Simulation summary

Zr3PdGa3 [Cmcm, No. 63] by r2SCAN meta-GGA -> formation energy -0.69 eV atom⁻¹
Rb2C2O4 [Pbam] by r2SCAN meta-GGA -> mass per unit volume 3.35 g/cm^3, energy relative to competing phases 29 meV/atom, cohesive energy 5.18 eV atom⁻¹